NbSi4Ti [No. 51], -1.5% biaxial strain in the (001) plane by r2SCAN => density of states within about 0.4 eV of the Fermi level 0.325 states/eV per atom, energy relative to the unstrained cell 8.437 meV/atom, mean in-plane stress, positive in tension -6.131 GPa
MoSi8W3 [No. 12], -0.75% uniaxial strain along [100] by PBE => density of states within about 0.4 eV of the Fermi level 0.126 states/eV per atom
HfZr3Ti2N6 [P-3m1], +3% uniaxial strain along [11-20], other dimensions held by PBEsol => density of states within about 0.4 eV of the Fermi level 0.356 states/eV per atom, energy relative to the unstrained cell 13.79 meV/atom, uniaxial stress, positive in tension 13.27 GPa
Hf2ZrVSe8 [P-3m1] by PBE+rVV10L => density of states within about 0.4 eV of the Fermi level 0.332 states/eV per atom, spin polarisation near the Fermi level 58.19 %, largest spin moment on one atom 1.381 μB
kagome LuMn6Sn6 [No. 191], no spin by PBE (remark: doubtful) => density of states within about 0.4 eV of the Fermi level 1.682 states/eV per atom
Ag2Ba3 [No. 148], +2% uniaxial strain along [11-20], other dimensions held by PBEsol => density of states within about 0.4 eV of the Fermi level 0.909 states/eV per atom, energy relative to the unstrained cell 0.999 meV/atom, uniaxial stress, positive in tension 0.474 GPa
Cr2NaO4 [No. 141], on the lattice of NaMo2O4 by MS2 (remark: doubtful: the average over energy may be far from the value at the Fermi level itself, and can even change the other way) => density of states within about 0.4 eV of the Fermi level 0.518 states/eV per atom
HfZr5N6 [C2/m] by PBEsol => density of states within about 0.4 eV of the Fermi level 0.305 states/eV per atom, shear modulus (Hill average) 162.2 GPa, Young's modulus (Hill average) 405.9 GPa
C6Nb5Ta [No. 174], on the lattice of TaNb5N6 by SCAN => density of states within about 0.4 eV of the Fermi level 0.537 states/eV per atom
Al3Ga3N5P [No. 156] by SCAN => density of states within about 0.4 eV of the Fermi level 0.043 states/eV per atom
C3Fe17Sc2 [No. 166], +2.4% uniaxial strain along [0001] by revTPSS => density of states within about 0.4 eV of the Fermi level 0.843 states/eV per atom, spin polarisation near the Fermi level -9.53 %, largest spin moment on one atom 2.477 μB
As2Au2InP [No. 156] by PBE => density of states within about 0.4 eV of the Fermi level 0.608 states/eV per atom
CrO8Ru2Ti [No. 10] by PBE (remark: doubtful) => density of states within about 0.4 eV of the Fermi level 0.759 states/eV per atom
Al8CuRh2Ti [No. 65] by PBE => density of states within about 0.4 eV of the Fermi level 0.389 states/eV per atom
Mo2NbSe8W [No. 44] by GFN1-xTB (tight binding) => density of states within about 0.4 eV of the Fermi level 0.304 states/eV per atom
Ru2CoNiSi8 [R3m] by PBEsol => density of states within about 0.4 eV of the Fermi level 0.347 states/eV per atom
C5GeSi5Sn [No. 6], +2% biaxial strain in the (001) plane by LDA => density of states within about 0.4 eV of the Fermi level 0.105 states/eV per atom
MoSe4Ti [No. 51] by r2SCAN+rVV10 => density of states within about 0.4 eV of the Fermi level 0.526 states/eV per atom
MoSi8VW2 [No. 65] by PBE (remark: doubtful: the average over energy may be far from the value at the Fermi level itself, and can even change the other way) => density of states within about 0.4 eV of the Fermi level 0.251 states/eV per atom
Nb3Si8W [No. 71] by LDA => density of states within about 0.4 eV of the Fermi level 0.288 states/eV per atom
NbSe8W2Zr [No. 156] by r2SCAN => density of states within about 0.4 eV of the Fermi level 0.294 states/eV per atom
MoN6W5 [No. 187], at 10 GPa by RPBE => density of states within about 0.4 eV of the Fermi level 0.515 states/eV per atom
CSi3 [No. 156], at 4.5 GPa by PBEsol => density of states within about 0.4 eV of the Fermi level 0.275 states/eV per atom
Co6MgP4 [No. 187], +2% uniaxial strain along [0001] by PBEsol => density of states within about 0.4 eV of the Fermi level 0.574 states/eV per atom, energy relative to the unstrained cell 3.093 meV/atom, uniaxial stress, positive in tension 4.406 GPa
Be12Hf [No. 139] by LDA => density of states within about 0.4 eV of the Fermi level 0.192 states/eV per atom
MoO8V2W [No. 187] by LDA+U => density of states within about 0.4 eV of the Fermi level 0.080 states/eV per atom, spin polarisation near the Fermi level 44.85 %, largest spin moment on one atom 1.094 μB
VNbO4 [I41md], no spin by PBEsol => density of states within about 0.4 eV of the Fermi level 0.659 states/eV per atom
ReS4Ti [No. 164] by PBE+D3(BJ) (remark: doubtful) => density of states within about 0.4 eV of the Fermi level 0.521 states/eV per atom, spin polarisation near the Fermi level 12.37 %
Hf4S5SeTe2 [No. 156], at 2 GPa by rev-vdW-DF2 => density of states within about 0.4 eV of the Fermi level 0.415 states/eV per atom
AlMo4Se8 [No. 216] by PBE (remark: doubtful: the average over energy may be far from the value at the Fermi level itself, and can even change the other way) => density of states within about 0.4 eV of the Fermi level 0.387 states/eV per atom
CrN [No. 139], -1.2% biaxial strain in the (001) plane by PBE => density of states within about 0.4 eV of the Fermi level 0.527 states/eV per atom, largest spin moment on one atom 2.341 μB, energy relative to the unstrained cell 5.868 meV/atom, mean in-plane stress, positive in tension -8.425 GPa [experiment: unstrained CrN (phase not stated): ordered moment 2.36 μB (for Cr, 4.2 K, low-temperature distorted phase, neutron diffraction)]
SeTeV [No. 187], P-6m2 order with 30% unlike pairs by PBE+D3(BJ) => density of states within about 0.4 eV of the Fermi level 0.648 states/eV per atom, spin polarisation near the Fermi level -22.73 %, largest spin moment on one atom 0.778 μB